Calculated properties

Within optB86b-vdW on r²SCAN geometries, a substitutional vanadium impurity at the Ni site in NiSi (Pnma, no. 62) (rich limits set by the pure elements or spontaneous vacancies, ignoring other compounds) (remark: not checked against measurements) is found to have a V impurity formation energy in the Ni-rich limit, referenced to bulk V of 1.19 eV and a V impurity formation energy in the Si-rich limit, referenced to bulk V of 0.20 eV.
Within RPBE on r²SCAN geometries, Hf migration by the vacancy mechanism in OsAl (Pm-3m) (on Al's site, paired with a vacancy of Al) (remark: the same calculation in r2SCAN missed its lab check) is found to have a diffusion activation energy at constant vacancy concentration of 3.81 eV.
SiF<sub>2</sub>(a) → SiF(a) + F(a) on the Ir(100) facet was studied in harmonic transition-state theory on r²SCAN+rVV10//rev-vdW-DF2 (remark: the same calculation in rev-vdW-DF2 missed its lab check on barriers), where its log10(k<sub>1</sub>/s⁻¹), forward step, T = 200 °C equals 3.1, its log10(k<sub>1</sub>/s⁻¹), forward step, T = 300 °C equals 4.7, its log10(k<sub>1</sub>/s⁻¹), forward step, T = 400 °C equals 5.9, its log10 k<sub>b</sub> (s⁻¹ per site, unit coverages) at 300 °C equals 6.2 and its log10 of the probability of reaction per surface impingement from the gas at 300 °C equals 0.0.
the elementary step HCOOH* → COOH* + H* on O-covered Ru(0001) with 9.8 preadsorbed O atoms per nm² (1.02 nm² cell) was studied in harmonic transition-state theory on RPBE//rev-vdW-DF2 (remark: the barrier may be too high, as the path starts above the reactants' lowest state; any barrier to entering the layer is left out), where its log10 of the reactive sticking probability at 300 °C, assuming no blocking by the layer equals -14.4.
the reaction Al(hfac)Cl2* → AlCl2* + hfac* on Al/Cu-terminated η2-CuAl(001) (axes b < c < a) (hfac: hexafluoroacetylacetonate) was studied in harmonic transition-state theory on RPBE//rev-vdW-DF2, where its log10(k<sub>1</sub>/s⁻¹), forward step, T = 200 °C equals 1.5, its log10(k<sub>1</sub>/s⁻¹), forward step, T = 300 °C equals 3.7, its log10(k<sub>1</sub>/s⁻¹), forward step, T = 400 °C equals 5.2, its log10 k<sub>b</sub> (s⁻¹ per site, unit coverages) at 300 °C equals 7.7 and its log10 of the probability of reaction per surface impingement from the gas at 300 °C equals -6.0.
Within r²SCAN, O substituting for S at an undissociated screw dislocation in SZn (F-43m, no. 216) (Burgers vector 1/2⟨110⟩, line along ⟨110⟩, core structure: shuffle set, in the middle of a six-membered ring, one defect per 15.2 Å of line) (remark: this method missed its lab check in Si; the core shifts or is rebuilt, so it depends on the defects' spacing) is found to have a binding energy to the dislocation in charge state 0 (positive = attractive) of 0.54 eV.
Within r²SCAN, an O atom (bonded to 1 In and 2 Ga; 2.38 Å from the defect) at an O vacancy (charge +2; the missing O was bonded to 3 Ga; nearest metals Ga at 1.9 Å, Ga at 2.1 Å, Ga at 2.4 Å, Ga at 3.1 Å and In at 3.3 Å) in a-InGaO (In:Ga = 1:2) (remark: such values missed their lab check; a learned potential made the glass) is found to have a ¹⁷O QCC (C_Q) of 4.18 MHz and an electric field gradient asymmetry parameter of 0.75.
Within HSE, Sn on Hf's site next to W on Hf's site in monoclinic HfO2 (P21/c) (charge +1, spin 1/2, about C1 symmetry, nucleus: Hf with 7 O at 2.04 to 2.29 Å, 3.42 Å from the atom with the most spin) (remark: hardly checked against measurements for such a metal; the isotropic part lacks core polarization) is found to have an isotropic hyperfine coupling constant of ¹⁷⁷Hf of 5.99 MHz and a ¹⁷⁷Hf dipolar HFC A<sub>dip</sub> (A∥ = A<sub>iso</sub> + 2A_dip) of 0.58 MHz.
fluorite PtAl2(110) under a thin melt-quenched TiN layer (layer of 45 atoms per nm², mean of 2 samples, 148 Å² surface cell) was studied in PBEsol + Boltzmann transport (remark: the same calculation in r2SCAN missed its lab check on pure metals; a learned potential made the layer; so thin a layer can crystallize, which makes the result depend on the cell), where its fraction of drift momentum lost in surface scattering, 1 - p (0 if specular) equals 0.886, its surface-scattering contribution to the resistivity–thickness product per surface, thick-film limit, averaged over current directions equals 12.83 μΩ cm nm, its Δρ·d per surface, thick-film limit, I ∥ [1-10] equals 12.19 μΩ cm nm and its Δρ·d per surface, thick-film limit, I ∥ [001] equals 13.48 μΩ cm nm.
H<sub>2</sub>O adspecies on the Al termination of NiAl(100) was studied in detailed balance with unit sticking on optB88-vdW//rev-vdW-DF2 (remark: the same calculation in rev-vdW-DF2 missed its lab check on binding energies), where its base-10 logarithm of the desorption rate constant in s⁻¹ at 200 °C equals 6.7, its base-10 logarithm of the desorption rate constant in s⁻¹ at 300 °C equals 8.2 and its base-10 logarithm of the desorption rate constant in s⁻¹ at 400 °C equals 9.2.
Al–As bond cleavage in AlCl2(H2O)-AsH2 (a cluster model of AlAs) by HF in aqueous solution (adduct-free direct pathway, 1 M etchant, 3 added explicit waters) was studied in ωB97M-V/SMD//B3LYP-D4 (remark: this method missed its lab check; includes the metal's uptake of water; the metal may hold too few waters), where its relative electronic energy of the pre-reactive complex (separated reactants set to zero) equals -53.3 kJ mol⁻¹, its electronic energy of TS1 relative to separated reactants, H transfer equals -39.8 kJ mol⁻¹, its electronic energy of the intermediate relative to the separated reactants (with the bond whole and no new group other than water on the metal) equals -122.9 kJ/mol, its electronic energy of the second transition state relative to the separated reactants (Al-F forms, Al-As breaks and 2 H transfers) equals -44.2 kJ/mol and its electronic energy of the exit-channel complex relative to the separated-reactant asymptote equals -153.8 kJ mol⁻¹.
Within HISS, an N vacancy with added H and F near the interface of Si3N4 on the polar faces of GaN (1.4 Å into the GaN from interface 1, the Ga face, (0001), of GaN against Si3N4) (remark: one site in one model; a metastable level in HSE06; the same calculation in HSE06 missed its lab check) is found to have a +3/+2 trap level above the GaN valence band edge of 2.77 eV and a +2/+1 trap level above the GaN valence band edge of 2.20 eV.
The band of the antisymmetric Mo-F stretch of F bonded to Mo (mixed with the Mo-O stretch of OH bonded to Mo; the higher in wavenumber of 2 such; one mode per cell) at the reacting site after the step O-MoF5* + H2O → O-MoF4(OH)* + HF (earlier: MoF6 binds at O-H and loses F as HF) on hydroxylated α-Al<sub>2</sub>O<sub>3</sub>(0001) slab bearing 15.3 bridging OH per square nanometer of surface (1.4 nm² cell) was studied in rev-vdW-DF2 (remark: not checked against measurements; the product may have lower forms; less sure, as it couples to atoms that were held), where its integrated IR absorption intensity per cell, polarised along the surface normal equals 4.3 km/mol.
Within ωB97M-V/SMD//B3LYP-D4, the transition state in the aqueous cleavage of the Hf-O bond of HfF3-OSi(OH)3 (a cluster model of a silicate of Hf) by water (3 further explicit waters, in pure water, hydrolysis; at this point: Hf-O breaks) is found to have a Wiberg bond index of the Hf–O bond to the leaving group of 0.13, a partial charge on the central Hf from IAO population analysis of 1.86 e and an IAO partial charge of the leaving oxygen atom of -0.90 e.
Within HSE, free-standing SnO monolayer with Si at the Sn site is found to have a stable charge state, max. of 2 e and a most negative stable charge state of -1 e.
Within HSE06 (relaxed in HSE06) + transition-state theory with r²SCAN prefactors, interstitial fluorine in amorphous gallium zinc oxide (Ga:Zn = 5:1) (mean over sites) (remark: a learned potential made the glass; not checked against measurements; a lower hop is often missed; one hop doesn't show how mobile it is) is found to have a log10 ν for the lowest-barrier F move to another site, ν in s⁻¹, q = -1, at 100 °C of 1.4, a log10 ν for the lowest-barrier F move to another site, ν in s⁻¹, q = -1, at 250 °C of 4.6 and a log10 ν for the lowest-barrier F move to another site, ν in s⁻¹, q = -1, at 400 °C of 6.4.
Within r²SCAN+rVV10, Ag/Al(111) (single adatom, 3% biaxial compression) (remark: not checked against measurements) is found to have a lowest-barrier direction's hop activation energy of 0.069 eV.
Within r²SCAN ΔSCF on r²SCAN+rVV10 geometries, a C atom (in C5H14OSbSeSi; bonded to 2 H, O and C) of the adsorbed product of the step O-Sb(OEt)2* + Se(SiMe3)2 → O-Sb(OEt)(Se(SiMe3))* + SiMe3(OEt) (earlier: Sb(OEt)3 binds at O-H and loses OEt as EtOH) on (101) surface of α-cristobalite SiO<sub>2</sub> with a single-silanol density of 4.9 nm⁻² (coverage 0.61 per nm²) (remark: not checked against measurements; the product may have lower forms) is found to have an initial-state part of the C 1s shift (relative to C bonded to 2 H, O and C in gaseous Sb(OEt)3) of 0.70 eV.
Within HSE, the N-Hf pair (N<sub>O</sub>–Hf<sub>Y</sub>) in cubic O<sub>3</sub>Y<sub>2</sub> (Ia-3, no. 206) (in its lowest form at each charge) (remark: not checked against measurements) is found to have a relaxation volume in charge state +1 with the Fermi level at the valence band maximum of -5.0 Å³ and a relaxation volume at charge +1, Fermi level at the bottom of the conduction band of -0.3 Å³.
Within r²SCAN, a free-standing [110] nanowire (d = 0.78 nm) of NTa (Fm-3m, no. 225) (14 atoms per repeat, as Ta7N7, 300 K, current along the wire) (remark: not checked against measurements; magnetic here, unlike the bulk, perhaps spuriously) is found to have a ballistic Landauer conductance of 2.40 G₀, a ballistic conductance per unit cross-sectional area of 0.388 ×10¹⁵ S/m², an area-normalized ballistic conductance relative to bulk of 0.236, a σ/σ<sub>bulk</sub> in the constant relaxation time approximation with τ = τ<sub>bulk</sub> of 0.132 and a percentage of ballistic conductance carried by majority-spin electrons of 58 %.
Within LDA, Se-substituted polar orthorhombic ZrO<sub>2</sub> (Pca2_1) with Se on 3.12% of the anion sites (stress-free, Zr32O62Se2 cell) (remark: not checked against measurements) is found to have a direction-averaged optical permittivity of 5.90.
Within r²SCAN+rVV10, Sc-P co-doped m-HfO<sub>2</sub> (P21/c), 6.25 cat% Sc and 6.25 cat% P (stress-free, one quasi-random Hf28Sc2P2O64 cell) is found to have an effective coordination number of O of 3.0 and a mean bond distance of O to its bonded neighbours of 2.043 Å.
Within r²SCAN, Al on Zn's site next to Al on Zn's site in ZnTe (F-43m) (in its lowest form at each charge) (remark: the pair may not be bound; not checked against measurements) is found to have a relaxation volume in charge state +2 with the Fermi level at the valence band maximum of 16.4 Å³, a relaxation volume at charge +2, Fermi level at the bottom of the conduction band of 48.7 Å³, a lowest (most negative or least positive) strain derivative of the formation energy among defect orientations, (001) biaxial tension, charge state +2, Fermi level at the valence band maximum of -47 meV/%, an upper bound over defect orientations of the formation energy change per unit tensile biaxial strain in the (001) plane, charge +2, Fermi level at VBM of -45 meV/%, a lowest slope of formation energy vs. tensile strain among defect orientations, uniaxial stress along [110], charge +2, Fermi level at the valence band maximum of -23 meV/% and a formation energy change per unit tensile strain under [110] uniaxial stress, highest value over orientations, q = +2, E<sub>F</sub> at the valence band maximum of -22 meV/%.
Within r²SCAN+rVV10//rev-vdW-DF2, the reaction C2H4* → 2 CH2* on Al/Cu-terminated θ-CuAl2(101) (remark: the same calculation in rev-vdW-DF2 missed its lab check; the saddle has no imaginary mode on a rigid slab) is found to have a transition-state energy relative to the adsorbed reactant of 0.60 eV and an energy of the activated complex relative to the reactant in the gas phase of -0.01 eV.
Within G0W0@ωB97X-D3(BJ)//ωB97X-D3(BJ), gaseous BCl3(OMe2) (name: trichloro(dimethyl ether)boron) is found to have a BE of occupied level 13 (levels counted from the highest, degeneracies grouped) of 19.3 eV.
TiCpCl3 adsorbed on Si-terminated C54-TiSi2(111) precovered with 17.6 Ti per nm² (1.36 nm² cell) was studied in r²SCAN+rVV10//rev-vdW-DF2 (remark: the same calculation in rev-vdW-DF2 missed its lab check on clean surfaces; the program warned about an electronic state; an adsorbed state may be short-lived; it may split as it lands), where its E<sub>ads</sub> (negative if bound) equals -4.67 eV.
The reaction N-WCl4* + NH3 + NH3 → N-WCl3(NH2)* + NH3·HCl (co-reactant's ligand exchange; following N-H* + WCl5 → N-WCl4* + HCl; the grafted W is bonded to one N of the surface; one surface proton has also moved) on β-Si<sub>3</sub>N<sub>4</sub>(0001) bearing 6.0 NH<sub>2</sub> groups and 6.0 NH groups per nm² (1.50 nm² cell) was studied in r²SCAN+rVV10 (remark: not checked against measurements), where its energy of co-adsorbing both molecules ahead of reaction (negative when bound) equals -1.37 eV and its reaction energy from separated reactants to adsorbed products, before desorption equals -0.69 eV.
a perovskite cell of 8 BaTiO<sub>3</sub> units with 2 of its barium atoms replaced by lead (one quasi-random cell, stress-free, space group Cm, pseudocubic axes a ≤ b ≤ c, single domain at 0 K and fixed strain) was studied in GGA-PBEsol (remark: the same calculation in r2SCAN+rVV10 missed its lab check; the cell is polar, so this may be a frozen ferroelectric's response), where its lowest principal value of the static dielectric constant κ equals 34.8, its middle eigenvalue of ε<sub>static</sub> equals 143 and its static dielectric constant κ along the highest-permittivity principal axis equals 183.
The H-Y pair (H<sub>i</sub>–Y<sub>Al</sub>) in AlN (charge 0, spin 1/2, about Cs symmetry, nucleus: Al with 4 N at 1.87 to 1.89 Å, 4.08 Å from the atom with the most spin) was studied in HSE (remark: this charge is never the stable one), where its e²qQ/h of ²⁷Al equals -1.81 MHz, its asymmetry parameter η equals 0.12, its integrated spin magnetization in the atom's Voronoi volume equals 0.006 electrons, its site-projected net spin of s character (PAW sphere) equals 0.002 electrons, its atomic p spin population ρ<sub>p</sub> (PAW sphere) equals 0.003 electrons and its integrated d spin density inside the atomic PAW sphere equals 0.001 electrons.
The nearest metal to an H on metal at an O vacancy holding one H (charge -1; with two electrons trapped on metals) in In-Ga-Zn oxide (amorphous, 2:1:2 metal atomic ratio) was studied in HSE06 ΔSCF on r²SCAN geometries (remark: not checked against measurements; a learned potential made the glass; most sites may ionize in a larger cell; some sites aren't minima in HSE06; some sites include a lasting rearrangement of the glass; most sites are probably less stable than at charge +1), where its 1-sigma scatter of the In 3d core-electron binding energy shift (ΔCEBE) across 10 sites where the atom concerned is indium equals 0.19 eV.
Within transition-state theory on rev-vdW-DF2//r²SCAN+rVV10, the reaction N2H4 → NH2* + NH2* (dissociative adsorption) on pristine Cu(111) surface (0.88 nm² cell) (remark: r2SCAN+rVV10 missed its lab check on barriers) is found to have a log10 of the rate coefficient in s⁻¹ for crossing the barrier out of the adsorbed state at 300 °C of 7.4 and a log10 of the rate coefficient in s⁻¹ for crossing the barrier out of the adsorbed state at 400 °C of 8.4.
The Mn-Cd pair (Mn<sub>Ga</sub>–Cd<sub>Ga</sub>) in GaN (charge +1, spin 1, about Cs symmetry, nucleus: Ga with 4 N at 1.92 to 2.02 Å, 3.19 Å from the atom with the most spin, mean of 2 alike) was studied in HSE (remark: the isotropic part lacks core polarization), where its ⁶⁹Ga A-tensor eigenvalue of least magnitude equals 25.6 MHz, its middle principal value of A(⁶⁹Ga) by magnitude equals 25.9 MHz and its ⁶⁹Ga A-tensor eigenvalue of largest magnitude equals 31.5 MHz.